First-principles data

Q: What does a mean-field microkinetic model on rev-vdW-DF2 (worse than guessing on published processes) give for the NiSi film grown by thermal ALD from sequential Ni(PF3)4 and SiH3CH3 exposures, in that order, on Ni/Si-terminated NiSi(111) (doses: 10 Pa for 2 s then 100 Pa for 10 s, with 5 s purges) (remark: this model missed its lab check; saturation is unsure, as dense layers rebuild the surface; no growth of NiSi, with solid SiC favoured; that may be false, as this functional puts deposition too far uphill; not yet steady)?
A: The net Ni growth per cycle at 100 °C is 0.00 atoms/nm² and the net Si growth per cycle at 100 °C is 0.0058 atoms/nm².

Task: estimate the a mean-field microkinetic model on optB88-vdW//rev-vdW-DF2 (worse than guessing on published processes) result for thermal ALD of NiSi2 on Si-terminated NiSi2(111) from NiCp(NO), then SiHCl3, then H2 (doses: 10 Pa for 2 s then 100 Pa for 10 s then 100 Pa for 10 s, with 5 s purges) (remark: this model missed its lab check; growth from the precursor alone may be false; the model has no sink for the precursor's carbon, so any that stays limits growth; some by-products' volatility is assumed; saturation is unsure, as dense layers rebuild the surface; no growth of NiSi2, with solid SiO2 favoured; that may be false, as this functional puts deposition too far uphill).
Answer: net Ni growth per cycle at 400 °C 0.00 atoms/nm² and net Si growth per cycle at 400 °C 0.00 atoms/nm²